First-principles data

compound, space group, case, functional, remark, result, expt.
Sr2SnS4, Ama2, -, PBEsol+D3, -, computed largest gap near E_F 2.451 eV; computed E_gap (HOMO-LUMO) 2.451 eV, -
GaS, R-3m, "sheet, 2 layers", LDA, -, conduction band minimum below the vacuum level 4.13 eV, -
Cd2 O8 Sn3, "C2/m, monoclinic", "(1 1 0) slab, 10.9 Å thick film", PBE0@PBE, -, conduction band minimum below the vacuum level 5.11 eV, -
Si2 Ti1 W1, "P-6m2, hexagonal", "Mn atom occupying a W lattice site, 1 out of 9", PBE, -, density of electronic states g(E) within roughly 0.4 eV on either side of the Fermi level 0.542 states/eV per atom, -
C1 N1 Zr2, "P4/mmm, tetragonal", -, MACE-MPA-0 (machine-learned potential), -, bulk modulus 256 GPa, -
Ge2 N2 O1, "Cmc2_1, orthorhombic", "(0 1 0) slab, 8.8 Å thick film", HSE06@PBE, -, computed bandgap energy 2.90 eV, -
tetragonal tin(II) oxide, -, "sheet, number of layers: 1", LDA, -, conduction band minimum below the vacuum level 2.73 eV, "SnO (P4/nmm): electron affinity = 3.8 eV (printed film about 4 nm thick, UPS)"
trigonal tellurium, "P3_121, trigonal", -, PBE+D3(BJ), -, computed E_gap (HOMO-LUMO) 0.079 eV, -
Al5 Ir1 Rh4, "P4/m, tetragonal", "neutral vacant Al site (next to 8 Rh), 30-atom host supercell", r²SCAN+rVV10, doubtful, density of electronic states g(E) within roughly 0.4 eV on either side of the Fermi level 0.180 states/eV per atom, -
AuIn4, Ccce, -, RPBE, -, density of electronic states g(E) within roughly 0.2 eV on either side of the Fermi level 0.377 states/eV per atom, -
Hf2Ta2NbCN4, Cm, -, PBE, doubtful: the cell and its end members may not have kept one structure, ΔH_mix relative to Hf2Nb3CN4 (Cm) and Hf2Ta3CN4 (Cm) -9.547 meV/atom, -
W2CuAl5, P4/mmm, "neutral W vacancy (next to 8 Al and 4 Cu), 32-atom cell", r2SCAN, -, density of electronic states g(E) within roughly 0.4 eV on either side of the Fermi level 0.190 states/eV per atom, -